When wurtzite Al₀.₆₇Sc₀.₃₃N doped with 8.33% La on the cation sites ((0001) film at +2% biaxial strain, one quasi-random Al28Sc16La4N48 cell, uniform polarization reversal through the layered hexagonal structure) is calculated with DFT (r2SCAN) (remark: the same calculation in r2SCAN+rVV10 missed its lab check; real films switch at far lower fields), the intrinsic switching field from the maximum slope of the energy path, forward is 19.8 MV/cm and the homogeneous-switching coercive field from the path's steepest slope, backward is 20.9 MV/cm.
When polar orthorhombic (Pca21) HfO2 ((011) film at -2% biaxial strain, uniform polarization reversal through the tetragonal structure) is calculated with DFT (LDA) (remark: the same calculation in r2SCAN+rVV10 missed its lab check; real films switch at far lower fields), the intrinsic switching field from the maximum slope of the energy path, forward is 18.0 MV/cm and the homogeneous-switching coercive field from the path's steepest slope, backward is 18.0 MV/cm.
We ran r²SCAN+rVV10 on wurtzite ZnO with Mg on 33.3% of the cation sites ((0001) film at +2% biaxial strain, one quasi-random Zn32Mg16O48 cell, uniform polarization reversal through the layered hexagonal structure) (remark: this method missed its lab check; real films switch at far lower fields) and found that its intrinsic switching field from the maximum slope of the energy path, forward is 13.7 MV/cm and its homogeneous-switching coercive field from the path's steepest slope, backward is 13.7 MV/cm.
We ran DFT-PBEsol on zinc- and niobium-codoped wurtzite GaN, with 8.33% and 4.17% of cation sites occupied, respectively (stress-free, one quasi-random Ga42Zn4Nb2N48 cell, uniform polarization reversal through the layered hexagonal structure) (remark: the same calculation in r2SCAN+rVV10 missed its lab check; real films switch at far lower fields) and found that its intrinsic switching field from the maximum slope of the energy path, forward is 31.7 MV/cm and its homogeneous-switching coercive field from the path's steepest slope, backward is 32.6 MV/cm.
When polar orthorhombic (Pca21) ZrO2 with Gd on 6.25% of the cation sites and compensating vacancies on 1.56% of the O sites ((001) film at -3% biaxial strain, one quasi-random Zr30Gd2O63 cell, uniform polarization reversal with the polar and spacer layers swapping roles) is calculated with DFT-PBEsol (remark: the same calculation in r2SCAN+rVV10 missed its lab check; real films switch at far lower fields), the intrinsic switching field from the maximum slope of the energy path, forward is 9.6 MV/cm and the homogeneous-switching coercive field from the path's steepest slope, backward is 6.2 MV/cm.
When the polar o-phase of Hf₀.₅Zr₀.₅O₂ (Pca2₁) ((111) film at +2% biaxial strain, one quasi-random Hf16Zr16O64 cell, uniform polarization reversal with oxygen crossing the cation planes, through Pbcm) is calculated with r²SCAN+rVV10 (remark: this method missed its lab check; real films switch at far lower fields), the intrinsic switching field from the maximum slope of the energy path, forward is 16.0 MV/cm and the homogeneous-switching coercive field from the path's steepest slope, backward is 16.2 MV/cm.
We ran DFT (r2SCAN) on polar orthorhombic (Pca21) Hf0.5Zr0.5O2 with Mg on 3.12% of the cation sites and compensating vacancies on 1.56% of the O sites ((001) film at -2% biaxial strain, one quasi-random Zr16Hf15MgO63 cell, uniform polarization reversal with the polar and spacer layers swapping roles) (remark: the same calculation in r2SCAN+rVV10 missed its lab check; real films switch at far lower fields) and found that its intrinsic switching field from the maximum slope of the energy path, forward is 11.9 MV/cm and its homogeneous-switching coercive field from the path's steepest slope, backward is 10.1 MV/cm.
When wurtzite GaN with Sc on 41.7% of the cation sites ((0001) film at -2% biaxial strain, one quasi-random Ga28Sc20N48 cell, uniform polarization reversal through the layered hexagonal structure) is calculated with DFT (r2SCAN) (remark: the same calculation in r2SCAN+rVV10 missed its lab check; real films switch at far lower fields), the intrinsic switching field from the maximum slope of the energy path, forward is 29.5 MV/cm and the homogeneous-switching coercive field from the path's steepest slope, backward is 29.0 MV/cm.